First-principles data

r²SCAN+rVV10 gives the band of the O-H stretch of OH bonded to Si (2 modes per cell) at the reacting site before the step O-H* + Si(nPr)(OMe)3 → O-Si(OMe)3* + C3H8 on amorphous SiO2 surface carrying 4.1 × 10¹⁴ OH/cm² (in-plane cell area of 1.5 nm²) (remark: one small patch, and a learned potential made the glass) a mean length of the stretching bonds of 0.959 Å and a Cartesian force constant between the bond's two atoms (along the bond) of 50.8 eV/Å².